formula	symmetry	theory	result
Rb$_{4}$SrO$_{4}$	Cccm, orthorhombic	HSE06	formation energy from the elements -1.28 eV/atom
ScFe$_{4}$Mn$_{4}$Y$_{3}$O$_{16}$	P1, triclinic	r2SCAN	maximum local magnetic moment 3.84 μ_B; saturation magnetisation μ_0M_s 0.00 T; energy of the lowest non-ferromagnetic order relative to the ferromagnetic state -212 meV per magnetic atom